Simulation summary

Calculations on rhombohedral Cd4BeS2Te3 [R3m, #160] with PET-MAD-S 1.6 (machine-learned potential) yield a Voigt–Reuss–Hill shear modulus of 16.64 GPa, an aggregate Young's modulus Y (VRH) of 44.65 GPa, a C11 of 70.27 GPa, a C12 of 32.94 GPa, a C13 of 32.29 GPa and a C33 of 89.98 GPa. With PET-OMat-S (machine-learned potential), we obtain for orthorhombic GaNi2Sc2 [Immm, #71] a Voigt–Reuss–Hill shear modulus of 42.31 GPa, an aggregate Young's modulus Y (VRH) of 112.4 GPa, a Voigt-Reuss-Hill Poisson ratio ν_VRH of 0.328, a longitudinal acoustic velocity (polycrystalline average) of 5.364 km s⁻¹, a S-wave velocity of the polycrystalline material of 2.715 km s⁻¹ and a θ_D^el of 359.4 K. With PET-MAD-S 1.6 (machine-learned potential), we obtain for tetragonal GaZn2PN4 [I-4, #82] a Voigt–Reuss–Hill shear modulus of 107.6 GPa, an aggregate Young's modulus Y (VRH) of 271.3 GPa, a C11 of 282.2 GPa, a C12 of 134.7 GPa, a C13 of 149.0 GPa and a C33 of 270.0 GPa. Calculations on W2S3O3 [C2/m] with PET-MAD-S 1.6 (machine-learned potential) yield a Voigt–Reuss–Hill shear modulus of 37.08 GPa, an aggregate Young's modulus Y (VRH) of 90.26 GPa, a highest phonon frequency at q = 0 for the cell used in the calculation of 888.2 cm^-1, a Voigt-Reuss-Hill Poisson ratio ν_VRH of 0.217, a longitudinal acoustic velocity (polycrystalline average) of 4.479 km s⁻¹ and a S-wave velocity of the polycrystalline material of 2.693 km s⁻¹. Calculations on ScSn2TaO6 [Amm2] with PET-MAD-S 1.6+D3(BJ) (machine-learned potential) yield a Voigt–Reuss–Hill shear modulus of 40.21 GPa, an aggregate Young's modulus Y (VRH) of 107.2 GPa, a Voigt-Reuss-Hill Poisson ratio ν_VRH of 0.333, a longitudinal acoustic velocity (polycrystalline average) of 4.869 km s⁻¹, a S-wave velocity of the polycrystalline material of 2.434 km s⁻¹ and a θ_D^el of 339.9 K. Calculations on monoclinic Pt2CuNi3 [C2/m, #12] with EAM (force field) yield a Voigt–Reuss–Hill shear modulus of 61.13 GPa, an aggregate Young's modulus Y (VRH) of 166.1 GPa, a highest phonon frequency at q = 0 for the cell used in the calculation of 278.1 cm^-1, an energy of mixing ΔE_mix (reference states: NiPt and NiCu, both in space group R-3m) of -48.28 meV atom⁻¹, a Voigt-Reuss-Hill Poisson ratio ν_VRH of 0.359 and a longitudinal acoustic velocity (polycrystalline average) of 4.354 km s⁻¹. Calculations on monoclinic BaAs2 [C2/c, #15] with PET-OMat-S (machine-learned potential) yield a Voigt–Reuss–Hill shear modulus of 15.39 GPa, an aggregate Young's modulus Y (VRH) of 40.41 GPa, a Voigt-Reuss-Hill Poisson ratio ν_VRH of 0.313, a longitudinal acoustic velocity (polycrystalline average) of 3.252 km s⁻¹, a S-wave velocity of the polycrystalline material of 1.697 km s⁻¹ and a θ_D^el of 182.4 K. With PBEsol, we obtain for Ag3AlIn2Te6 [C2] a Voigt–Reuss–Hill shear modulus of 14.60 GPa, an aggregate Young's modulus Y (VRH) of 39.62 GPa, a Voigt-Reuss-Hill Poisson ratio ν_VRH of 0.357, a longitudinal acoustic velocity (polycrystalline average) of 3.356 km s⁻¹, a S-wave velocity of the polycrystalline material of 1.581 km s⁻¹ and a θ_D^el of 167.1 K. Calculations on ZrTiN2O [C2/m] with MACE-MPA-0 (machine-learned potential) yield a Voigt–Reuss–Hill shear modulus of 78.79 GPa, an aggregate Young's modulus Y (VRH) of 203.7 GPa, a highest phonon frequency at q = 0 for the cell used in the calculation of 578.2 cm^-1, a Voigt-Reuss-Hill Poisson ratio ν_VRH of 0.293, a longitudinal acoustic velocity (polycrystalline average) of 7.443 km s⁻¹ and a S-wave velocity of the polycrystalline material of 4.029 km s⁻¹. With PET-OMat-S (machine-learned potential), we obtain for orthorhombic PbGe7 [Pmm2, #25] a Voigt–Reuss–Hill shear modulus of 31.53 GPa, an aggregate Young's modulus Y (VRH) of 78.05 GPa, a Voigt-Reuss-Hill Poisson ratio ν_VRH of 0.238, a longitudinal acoustic velocity (polycrystalline average) of 4.017 km s⁻¹, a S-wave velocity of the polycrystalline material of 2.356 km s⁻¹ and a θ_D^el of 262.0 K. With PET-MAD-S 1.6 (machine-learned potential), we obtain for tetragonal Hg3MgS4 [P-4m2, #115] a Voigt–Reuss–Hill shear modulus of 14.14 GPa, an aggregate Young's modulus Y (VRH) of 39.10 GPa, a C11 of 79.75 GPa, a C12 of 37.00 GPa, a C13 of 50.50 GPa and a C33 of 63.24 GPa. With SOGGA, we obtain for monoclinic CdAg2SiSe3Te [Cm, #8] a Voigt–Reuss–Hill shear modulus of 14.40 GPa, an aggregate Young's modulus Y (VRH) of 39.41 GPa, a Voigt-Reuss-Hill Poisson ratio ν_VRH of 0.368, a longitudinal acoustic velocity (polycrystalline average) of 3.456 km s⁻¹ and a S-wave velocity of the polycrystalline material of 1.579 km s⁻¹. Calculations on CaPd2Sn [P4/mmm] with PET-OMat-S (machine-learned potential) yield a Voigt–Reuss–Hill shear modulus of 25.09 GPa, an aggregate Young's modulus Y (VRH) of 68.25 GPa, a C11 of 127.3 GPa, a C12 of 64.74 GPa, a C13 of 55.81 GPa and a C33 of 125.8 GPa. Calculations on tetragonal NbTaSc2Ge2 [P-4m2, #115] with MACE-MPA-0 (machine-learned potential) (remark: doubtful: the cell is unstable against strain in DFT) yield a Voigt–Reuss–Hill shear modulus of 32.23 GPa, an aggregate Young's modulus Y (VRH) of 88.57 GPa, a C11 of 159.0 GPa, a C12 of 157.9 GPa, a C13 of 57.09 GPa and a C33 of 199.2 GPa. With PET-OMat-S (machine-learned potential), we obtain for orthorhombic InAl2Co3Ir3Sc3 [Imm2, #44] a Voigt–Reuss–Hill shear modulus of 75.49 GPa, an aggregate Young's modulus Y (VRH) of 196.2 GPa, a highest phonon frequency at q = 0 for the cell used in the calculation of 317.0 cm^-1, an energy of mixing ΔE_mix (reference states: ScIrCoAl and ScIrCoIn, both in space group F-43m) of 3.155 meV atom⁻¹, a Voigt-Reuss-Hill Poisson ratio ν_VRH of 0.299 and a longitudinal acoustic velocity (polycrystalline average) of 5.196 km s⁻¹. Calculations on rhombohedral In2Ga5P3Bi4 [R3m, #160] with PET-OMat-S (machine-learned potential) yield a Voigt–Reuss–Hill shear modulus of 22.82 GPa, an aggregate Young's modulus Y (VRH) of 58.11 GPa, a C11 of 75.44 GPa, a C12 of 27.59 GPa, a C13 of 23.55 GPa and a C33 of 83.93 GPa.